First-principles data

## CsMnIrH6 (space group P312, no. 149)
DFT (r2SCAN) results
net magnetic moment μ: 0.00 μ_B/atom

## Ni2Rh2O5 (space group Pba2, no. 32)
r²SCAN+U results
net magnetic moment μ: 0.00 μ_B/atom

## MgMoF8 (space group P-3, no. 147)
HSE06+D3 results
net magnetic moment μ: 0.00 μ_B/atom

## InThMo2N5 (space group P3, no. 143)
DFT (r2SCAN) results
net magnetic moment μ: 0.00 μ_B/atom

## ZnAl2Si2 (space group P-3m1, no. 164)
DFT (r2SCAN) results
net magnetic moment μ: 0.00 μ_B/atom

## CsCaCl3F18 (space group P3, no. 143)
DFT (r2SCAN) results
net magnetic moment μ: 0.00 μ_B/atom

## Nb4Fe5Sb4 (space group P-43m, no. 215)
DFT (r2SCAN) results
net magnetic moment μ: 0.16 μ_B/atom

## CrNi2Ga2 (space group Pmma, no. 51)
DFT (r2SCAN) results
net magnetic moment μ: 0.00 μ_B/atom

## Cu2Ta2Se5 (space group P2, no. 3)
r²SCAN+rVV10 results
net magnetic moment μ: 0.00 μ_B/atom

## Sr2Ca2MnFeNb2O11F (space group Cc)
DFT (r2SCAN) results
net magnetic moment μ: 0.00 μ_B/atom

## Na4MgWO6 (space group C2, no. 5)
r²SCAN+rVV10 results
net magnetic moment μ: 0.00 μ_B/atom

## Ta3Mo3C (space group P4/mmm, no. 123)
DFT (r2SCAN) results
net magnetic moment μ: 0.00 μ_B/atom

## LiCuNi3O8 (space group R-3m, no. 166)
r²SCAN+U results
net magnetic moment μ: 0.00 μ_B/atom

## Sc3FeRu4 (space group P4/mmm)
DFT (r2SCAN) results
net magnetic moment μ: 0.00 μ_B/atom

## MoP (space group Pnma)
DFT (r2SCAN) results
net magnetic moment μ: 0.00 μ_B/atom

## Ni3CoV4Te8 (space group Pm, no. 6)
r²SCAN+rVV10 results
remark: the magnetic order is undecided
net magnetic moment μ: 0.00 μ_B/atom

## cubic perovskite potassium vanadium trifluoride
r²SCAN+U results
net magnetic moment μ: 0.00 μ_B/atom

## rock salt manganese mononitride
DFT (r2SCAN) results
net magnetic moment μ: 0.00 μ_B/atom

## PtSn4 (space group Ccce)
DFT (r2SCAN) results
net magnetic moment μ: 0.00 μ_B/atom

## Mn2Co4B3 (space group Pmma)
DFT (r2SCAN) results
net magnetic moment μ: 1.27 μ_B/atom

## V2AsO6 (space group C2, no. 5)
r²SCAN+U results
net magnetic moment μ: 0.33 μ_B/atom

## CaNi2H2 (space group I4/mmm)
DFT (r2SCAN) results
remark: the magnetic order is undecided
net magnetic moment μ: 0.23 μ_B/atom

## Ba2SrGe2 (space group P21/c, no. 14)
DFT (r2SCAN) results
remark: the magnetic order is undecided
net magnetic moment μ: 0.02 μ_B/atom

## Mn3ZrS5 (space group C2/m, no. 12)
r²SCAN+rVV10 results
net magnetic moment μ: 0.00 μ_B/atom